Calculated properties

TaNb3C4 (space group Cmmm) by r²SCAN -> density 9.39 g/cc, energy above the convex hull of competing phases 13 meV/atom, cohesive energy per atom 7.87 eV atom⁻¹, D(EF) 0.33 per eV per atom
MnO₂ (space group P3̄1m) by r²SCAN -> density 5.38 g/cc, energy above the convex hull of competing phases 65 meV/atom, cohesive energy per atom 4.91 eV atom⁻¹ [measured: MnO2 (phase not stated): density 4.9 g/cm³ (298 K), cohesive energy 1299.1 kJ/mol (enthalpy of atomisation at 298 K)]
Li₃In₂Se₄F (space group I4̄m2) by r²SCAN -> density 4.39 g/cc, energy above the convex hull of competing phases 72 meV/atom, cohesive energy per atom 3.46 eV atom⁻¹
YZrAsS₅ (space group P2₁) by r2SCAN+rVV10 -> density 4.25 g/cc, energy above the convex hull of competing phases 58 meV/atom
Sn2WO4 (space group P42/mcm) by r2SCAN+rVV10 -> density 6.58 g/cc, energy above the convex hull of competing phases 202 meV/atom, cohesive energy per atom 5.40 eV atom⁻¹, D(EF) 0.11 per eV per atom
MoSi₃ (space group P4₂/mnm) by r²SCAN -> density 4.35 g/cc, energy above the convex hull of competing phases 474 meV/atom, cohesive energy per atom 4.79 eV atom⁻¹, D(EF) 0.40 per eV per atom
YNbO₄ (space group P2/c) by SCAN -> density 5.59 g/cc [measured: YNbO4 (β-fergusonite, C2/c): density 5.57 g/cm³ (calculated from cell)]
ZnScGaZrN₄ (space group P3m1) by r²SCAN -> density 5.75 g/cc, energy above the convex hull of competing phases 5 meV/atom, cohesive energy per atom 5.41 eV atom⁻¹
Pb5O4 (space group Pbcm) by r2SCAN+rVV10 -> density 9.87 g/cc, energy above the convex hull of competing phases 18 meV/atom, cohesive energy per atom 4.10 eV atom⁻¹, D(EF) 0.07 per eV per atom
TaO₂(NO₃) (space group Cmcm) by r2SCAN+rVV10 -> density 4.97 g/cc, energy above the convex hull of competing phases 101 meV/atom, cohesive energy per atom 5.48 eV atom⁻¹
CrNiSi (space group Cmcm) by r²SCAN -> density 6.44 g/cc, cohesive energy per atom 4.69 eV atom⁻¹, D(EF) 0.178 per eV per atom
Co₂VSi (space group Fm3̄m) by r²SCAN -> density 7.33 g/cc, energy above the convex hull of competing phases -59 meV/atom, cohesive energy per atom 5.16 eV atom⁻¹, D(EF) 0.67 per eV per atom
Cd₃Cr₈GeS₁₆ (space group P4̄m2) by r²SCAN -> density 4.07 g/cc, energy above the convex hull of competing phases 20 meV/atom, cohesive energy per atom 3.89 eV atom⁻¹
Na₁₅CaIn₄O₉F₁₁ (space group R3m) by r²SCAN -> density 4.03 g/cc, cohesive energy per atom 4.07 eV atom⁻¹
GaGeBi₂ (space group Pm) by r2SCAN+rVV10 -> density 7.57 g/cc, energy above the convex hull of competing phases 49 meV/atom, cohesive energy per atom 3.00 eV atom⁻¹, D(EF) 0.09 per eV per atom
Fe₂Ga₃Al₅ (space group Pbcm) by r²SCAN -> density 5.07 g/cc, energy above the convex hull of competing phases 54 meV/atom, cohesive energy per atom 3.69 eV atom⁻¹, D(EF) 0.18 per eV per atom
CuS₂ (space group Pnma) by r2SCAN+rVV10 -> density 4.27 g/cc, energy above the convex hull of competing phases 35 meV/atom, cohesive energy per atom 3.61 eV atom⁻¹, D(EF) 0.42 per eV per atom [measured: CuS2 (pyrite type, Pa-3): density 4.24 g/cm³]
FeGa₂S₅ (space group Pnnm) by r2SCAN+rVV10 -> density 3.45 g/cc, energy above the convex hull of competing phases 116 meV/atom, cohesive energy per atom 3.90 eV atom⁻¹, D(EF) 0.19 per eV per atom
Cu₂FeSc₂O₆ (space group P2/m) by r2SCAN+U -> density 4.67 g/cc, energy above the convex hull of competing phases 47 meV/atom
Zr₂SiO₆ (space group C2) by r²SCAN -> density 5.02 g/cc, energy above the convex hull of competing phases 42 meV/atom, cohesive energy per atom 7.16 eV atom⁻¹
BaTaO₃ (space group Pm3̄m) by PBEsol -> density 9.02 g/cc, energy above the convex hull of competing phases 0 meV/atom, D(EF) 0.23 per eV per atom
NiP (space group I4/mmm), treated as non-magnetic by r2SCAN+rVV10 -> density 4.93 g/cc, cohesive energy per atom 4.60 eV atom⁻¹, D(EF) 0.693 per eV per atom
GeTa₂Te₆ (space group P1̄) by r2SCAN+rVV10 -> density 7.62 g/cc, energy above the convex hull of competing phases 38 meV/atom, cohesive energy per atom 4.27 eV atom⁻¹, D(EF) 0.07 per eV per atom
NaMoRe2O6 (space group P-1) by r²SCAN -> density 8.45 g/cc, energy above the convex hull of competing phases 184 meV/atom, cohesive energy per atom 5.54 eV atom⁻¹, D(EF) 0.14 per eV per atom
NaFeS₂ (space group I4/mcm) by r²SCAN -> density 3.05 g/cc, cohesive energy per atom 3.78 eV atom⁻¹
Sc2IrO5 (space group P1) by r²SCAN -> density 6.54 g/cc, energy above the convex hull of competing phases 87 meV/atom, cohesive energy per atom 6.35 eV atom⁻¹, D(EF) 0.13 per eV per atom
KLaNiN₂ (space group R3̄m) by r²SCAN -> density 4.00 g/cc, energy above the convex hull of competing phases 274 meV/atom, cohesive energy per atom 4.24 eV atom⁻¹
MnSnS2 (space group C2/c) by r2SCAN+rVV10 -> density 4.37 g/cc, energy above the convex hull of competing phases 69 meV/atom, cohesive energy per atom 4.01 eV atom⁻¹
beta-BeO by r²SCAN -> density 2.92 g/cc, cohesive energy per atom 6.28 eV atom⁻¹ [measured: density 2.69 g/cm³ (beta, tetragonal); BeO (P63mc): cohesive energy 6.12 eV per atom (heats of formation)]
CoPd₃Zn₄ (space group I4/mmm) by r²SCAN -> density 9.75 g/cc, cohesive energy per atom 3.26 eV atom⁻¹, D(EF) 0.33 per eV per atom
Y2CuO4 (space group Cmce) by r²SCAN -> density 5.80 g/cc, cohesive energy per atom 6.32 eV atom⁻¹
YRuO₄ (space group P2/c) by r2SCAN+rVV10 -> density 5.91 g/cc, cohesive energy per atom 6.07 eV atom⁻¹